DFT (r2SCAN) run on Ga dangling bond back-bonded to three N atoms near the interface of SiO2 on the polar faces of GaN, 0.7 Å into the GaN from interface 1, the Ga face, (0001), of GaN against SiO2, total charge 0, reaction: Ga• + H2 → Ga-H + H (remark: one path at one site in one model; not checked against measurements) finished: ΔE_rxn (separated reactants → separated products) = 1.28 eV
optB88-vdW on rev-vdW-DF2 geometries run on bare WC(0001), ending in W, ordered monolayer of the phosphonic acid C4H11O3P (R-PO(OH)2 → RPO3H* + ½ H2, R = butyl) (remark: not checked against measurements; a small difference, which magnifies errors) finished: differential reaction energy per molecule from 3.42 to 3.90 molecules/nm² (negative = favorable) = -4.3 eV, differential reaction energy per molecule from 3.90 to 4.55 molecules/nm² (negative = favorable) = -4.5 eV
hybrid DFT (HSE06) run on Ge-I, S_Ge-Bi_Ge associate, at the measured lattice, charge 0, spin 1/2, about Cs symmetry, nucleus: S with 3 Ge at 2.31 to 2.67 Å, part of the defect, 2.67 Å from the atom with the most spin (remark: this charge is never the stable one; sensitive to the k-mesh; the isotropic part lacks core polarization) finished: sulfur-33 hyperfine interaction principal value closest to zero = 79.5 MHz, principal component of A(³³S) with the second-largest magnitude = 80.7 MHz, ³³S principal hyperfine coupling constant of largest magnitude = 110 MHz
HSE06 ΔSCF on r2SCAN+rVV10 geometries run on hydroxyl-terminated wurtzite ZnO(0001) with bridging OH at a surface density of 5.6 nm⁻², In atom (in C6H15InN; bonded to 2 C, and to 2 O of the surface) of the adsorbed product of the step O-H* + InMe2(dmp) → O-InMe(dmp)* + CH4 (dmp = 3-dimethylaminopropyl), coverage 0.92 per nm² (remark: not checked against measurements; the slab has an unscreened polarization field; the product may have lower forms) finished: core-level In 3d5/2 binding-energy shift (relative to In bonded to 3 C and N in gaseous InMe2(dmp)) = -1.78 eV
r2SCAN+rVV10 run on Hf2Si2O5N2 in non-crystalline form, one H2O molecule, at one cell's lowest site, centred 2.17 Å from the nearest atom of the undisturbed glass, closest contact H to O 1.76 Å (remark: not checked against measurements; a learned potential made the glass; for the intact gas, which may also react with the glass) finished: solution energy E_sol (gas-phase reference, negative = bound) = -0.89 eV, change in zero-point energy on dissolution = 0.13 eV
HSE06-D3(BJ) on r2SCAN+rVV10 geometries run on bilayer of GaSe-type Ga2SSe (Se-Ga-Ga-S from the bottom) on HfS2 in AbC CaaC stacking, sites lettered from the bottom, anions in capitals, strained to a common lattice (remark: not checked against measurements) finished: Δφ (electrostatic potential in vacuum, above minus below) = -157.5 mV
binary-encounter-Bethe (BEB) theory on G0W0 levels//ωB97X-D3(BJ) run on gaseous c-C5H10, name: cyclopentane (remark: not checked against measurements) finished: total ionisation cross section σ_ion for 12 eV electrons = 0.0738 Å², total ionisation cross section σ_ion for 15 eV electrons = 1.68 Å², total ionisation cross section σ_ion for 20 eV electrons = 4.86 Å², total ionisation cross section σ_ion for 30 eV electrons = 9.65 Å², total ionisation cross section σ_ion for 50 eV electrons = 13.5 Å², total ionisation cross section σ_ion for 70 eV electrons = 14.2 Å²
TASK run on near-interface H interstitial in SiO2/Ge(001), 1.0 Å into the amorphous SiO2 from interface 2, bonded to 1 O at charge +1, bonded to 1 O at charge -1 (remark: one site in one model; shallow levels aren't counted; includes a wider rearrangement of the stack; the H stays a proton, with its electrons on the stack's own atoms) finished: preferred charge state for a Fermi level at the Ge valence-band edge = 1 e, stable charge state at the Ge CBM = -1 e
r2SCAN ΔSCF run on gallium zinc oxide (amorphous, 1 Ga per 2 Zn), O atom (neighbours Ga at 1.83 Å (which has 4 O), Ga at 1.87 Å (4 O), Zn at 2.03 Å (4 O)), defect-free, quenched sample 6 (remark: not checked against measurements; a learned potential made the glass) finished: O 1s binding energy relative to the average for oxygen in the defect-free film = 0.57 eV
r2SCAN on HSE06 geometries run on zinc-blende GaAs in F-43m, Ta on Ga's site, charge 0, spin 1, about Td symmetry, nucleus: As with 3 Ga at 2.46 Å and 1 Ta at 2.52 Å, 2.52 Å from the atom with the most spin, mean of 4 alike finished: eQV_zz/h at the ⁷⁵As nucleus = -88.7 MHz, net spin within the atom's Voronoi cell = 0.021 electrons
rev-vdW-DF2 run on hydroxylated α-cristobalite SiO2(101) (single silanols, 4.9 OH/nm²), band of the bend of OH bonded to Si (mixed with the Si-O stretch of OH bonded to Si; motion of the slab's own bonds; the 5th highest in wavenumber of 6 such; one mode per cell) at the reacting site before the step Si-O-H* + HfCl4 → Si-O-HfCl3* + HCl (earlier: SiCl4 binds at O-H and loses Cl as HCl, then H2O replaces the grafted group's Cl with OH, releasing HCl (three times)), 1.6 nm² cell (remark: such values missed their lab check in r2SCAN+rVV10) finished: wave number (harmonic) = 946 1/cm
DFT (PBEsol) run on Ir in Fm-3m, random substitution of iridium by argon, 2.9 per 100 lattice sites finished: density of states at the Fermi level = 0.92 states/(eV atom)
PBEsol ΔSCF on r2SCAN+rVV10 geometries run on clean (111) facet of bixbyite-structured In2O3, surface In atom (bonded to 5 O, and to F of the adsorbate; 0.9 Å below the adsorbate-free surface's top heavy atom; one of 2 alike) beside reacted SiF4 (split into F3Si (on O) and F (on In)), coverage 0.56 per nm² (remark: its lab check passed, but had no case like this; other products may be lower) finished: In 3d5/2 binding energy shift relative to the substrate peak = 0.28 eV
PBEsol on HSE06 geometries run on HfZrO4 in Pc, Sc_Hf defect, polar orthorhombic phase, Hf and Zr in alternate (001) planes, charge +1, spin 1, about C1 symmetry, nucleus: Zr with 7 O at 2.10 to 2.24 Å, 2.16 Å from the atom with the most spin (remark: a lower, rearranged state exists; the isotropic part is numerically unsure by about 3 MHz; the isotropic part lacks core polarization) finished: ⁹¹Zr Fermi contact term A_iso = 4.48 MHz
RPBE on rescaled r2SCAN geometries run on Ru2Al3 in I4/mmm, unsupported (101) film with a thickness of 1.86 nm, made, 31 atomic layers, both faces Al-terminated and cut 0.58 Å above the next Al layer (remark: this method missed its lab check on elements' work functions) finished: work function = 3.92 eV
hybrid DFT (HSE06) run on In3AlAs4 in P-43m, Pt on In's site, an ordered alloy (remark: unreliable, as a larger cell changes the relaxation energy greatly) finished: lattice relaxation energy for hole capture by the -1 charge state = 0.21 eV, mean phonon energy of the q → q + 1 hole-capture transition with q = -1 = 19 meV
DFT (r2SCAN) run on Al_Ta at the (11-22) twin boundary of WC-type TaN, substituting on the most compressed Ta site, one solute atom per 0.84 nm² (remark: not checked against measurements) finished: E_seg relative to a substitutional site in bulk TaN (negative if bound) = 0.06 eV
r2SCAN+rVV10 run on hydroxylated hexagonal La2O3(0001), with 10.0 OH per nm², reaction O-H* + HfCp(NMe2)3 → O-Hf(C5H5)(NMe2)2* + HNMe2 (first ligand exchange), 1.20 nm² cell finished: calculated E_gap (thin slab, incl. surface states, before reaction) = 3.76 eV, calculated thin-slab E_g at the TS including surface states = 3.21 eV, calculated band gap of the thin slab after the reaction step (surface states included, any gas-phase product removed) = 3.71 eV
r2SCAN+rVV10 run on a-SiO2 (1 OH per 6 Si, Si36O75H6 supercell), reaction Si-O + CH3OH → Si-OCH3 + H-O of one molecule with one Si-O bond, at one 1.61 Å bond picked as typical, with the attacked Si bonded to 4 O, and the leaving O to 2 Si at an angle of 156° to the bond, with the molecule beside it, before it reacts (remark: the glass is a bond-switching model) finished: r(Si_attacked–O_leaving) = 1.61 Å, interatomic distance from the attacked Si center to the O of the reacting molecule = 4.58 Å, distance between the O of the molecule and the transferred H = 0.97 Å, distance between the leaving O and the transferred H = 5.19 Å
ωB97M-V/SMD//B3LYP-D4 with 12 explicit outer waters run on the aqueous half-reaction [WO2F4]²⁻ + H⁺ + e⁻ ⇌ [WOF4(OH)]²⁻ (remark: the method's mean absolute error on like measurements is 0.19 V) finished: standard reduction potential vs. SHE = -0.28 V
PBE0-D3(BJ)/SMD//B3LYP-D4 run on titanium–oxygen bond rupture by H2O2 in water, with the oxygen–oxygen bond preserved, for the Ti(OSiH3)2(OH)–OSiH3 cluster representing titanium silicate, 3 further explicit waters, etchant at 1 mol/L, a path on which the metal first binds the new group (remark: this method missed its lab check; the change with temperature is unreliable; the metal has fewer neighbors than in many solids, so may react far more easily than its film; the metal may hold too few waters; ωB97M-V's barriers on metals are below measured ones; forms with a further bridge, which can be much lower, were left out) finished: base-10 logarithm of the per-bond Eyring rate in s⁻¹ at 80 °C and an etchant concentration of 1 mol L⁻¹ = 4.4
DFT (r2SCAN) run on non-crystalline In–Ga–Zn oxide with [In]:[Ga]:[Zn] = 1:1:2, O atom (bonded to 2 In and 2 Zn; 3.87 Å from the defect) at an O vacancy holding two H (charge +2; as one H on metal and a hydroxyl; the missing O was bonded to 2 In and 2 Zn; nearest metals Zn at 1.9 Å, In at 2.2 Å, In at 2.5 Å, Zn at 2.6 Å and Ga at 3.3 Å) (remark: not checked against measurements; a learned potential made the glass; without the cell's charged background, about 0.2 eV higher per unit of positive charge; with the core hole its sign may differ) finished: O 1s BE shift (initial state only) vs. mean O BE of the defect-free film = -0.22 eV, defect-induced initial-state shift in the O 1s binding energy of the same atom = 0.43 eV
DFT (r2SCAN) run on NbAl3 in I4/mmm, D022 structure, in tension along [111], other stresses relaxed (remark: past the first instability in r2SCAN) finished: true stress σ at a tensile strain of 30% = 22.6 GPa
PBE0-D3(BJ) on r2SCAN+rVV10 geometries run on amorphous carbon-doped silicon oxide (SiCOH) with a methyl/Si molar ratio of unity (represented by Si22C22O33H66), reaction Si-O + CH3OH → Si-OCH3 + H-O of one molecule with one Si-O bond, at one 1.63 Å bond picked as typical, with the attacked Si bonded to 3 O and 1 C, and the leaving O to 2 Si at an angle of 148° to the bond (remark: not checked against measurements; the glass is a bond-switching model) finished: reactant complex energy with respect to the isolated molecule and the empty glass = -0.28 eV
r2SCAN+rVV10 run on bare α-Al2O3(0001), surface O atom (bonded to 5 Al; 2.1 Å below the adsorbate-free surface's top heavy atom; one of 3 alike) beside reacted SiMe2Cl2 (split into C2H6ClSi (on O) and Cl (on Al)), coverage 0.73 per nm² (remark: other products may be lower) finished: shortest O-Al bond distance = 1.88 Å, largest bonded O–Al distance = 2.23 Å
LDA on PBEsol geometries run on CoSi2 in Fm-3m, randomly distributed C interstitials, 5.8 per 100 lattice sites, begun on the site that a DFT search chose (remark: the interstitials may not be on their most stable site) finished: density of states at the Fermi level = 0.28 states/(eV atom)
rev-vdW-DF2 run on Hf(HF)(NH)F on the mixed hafnium/nitrogen-terminated HfN (100) surface (remark: some starts fell apart, so it may be short-lived) finished: Hf–N bond length in the adsorbate = 1.97 Å, N–H bond length in the adsorbate = 1.02 Å
HSE06 on r2SCAN geometries run on AlP (F-43m) with Zn on 3.12% of the Al sites (7.6×10²⁰ cm⁻³), periodic array of neutral dopants, at the undoped r2SCAN lattice, no spin-orbit coupling (remark: not checked against measurements) finished: v_doped/v_undoped (band velocity at the Fermi surface, supercell folding corrected) = 0.99, unfolded spectral weight at the Fermi level = 82 %, contribution of zinc orbitals to the band on the Fermi surface (FS) = 4.1 %, projected weight of the undoped band on the atom to be replaced, at the Fermi surface = 0.5 %
harmonic transition-state theory on RPBE//rev-vdW-DF2 run on reaction Ru(dmbd)(CO)3* → Ru(dmbd)(CO)2* + CO* on Al-terminated RuAl(100) precovered with 16.1 H per nm², 1.61 nm² cell, dmbd: 2,3-dimethylbutadiene (remark: the barrier may be too high, as the path starts above the reactants' lowest state; the saddle has no imaginary mode on a rigid slab; may be too fast, as any rise to the separated fragments isn't counted) finished: lg(k_fwd/s⁻¹) at 200 °C = 4.6, lg(k_fwd/s⁻¹) at 300 °C = 6.0, lg(k_fwd/s⁻¹) at 400 °C = 7.0, log10(s_r) at 300 °C, with s_r the reactive sticking coefficient without blocking by the layer = -12.6
PBEsol at r2SCAN's lattice run on 4H-SiC in P63mc, V_Si-P_Si associate, 4H polytype, charge -3, Cs symmetry (remark: the defect has a further local mode, which wasn't calculated) finished: smallest bond length r(P–C) at the defect centre = 1.699 Å
harmonic transition-state theory on RPBE//rev-vdW-DF2 run on dissociation of adsorbed MoCl4 into adsorbed MoCl3 and Cl on Al-precovered Mo(110) (14.3 Al atoms per nm²), 1.12 nm² cell (remark: may be too fast, as any rise to the separated fragments isn't counted; further bonds break past the saddle) finished: log10 of the reactive uptake coefficient per gas-surface collision at T = 300 °C = 0.0
HSE06//r2SCAN+rVV10 run on Si(111)(2×2) + 7.8 I/nm², adsorbed on the bare adatom–rest-atom surface, reaction 1/2 I2(g) → I(surface), 1.53 nm² cell (remark: r2SCAN+rVV10 missed its lab check on metals; a rebuilt layer, which a real surface needn't reach) finished: coverage-averaged reaction energy, 0 → this coverage = -1.46 eV, average reaction energy from 5.2 per nm² to this coverage = -0.86 eV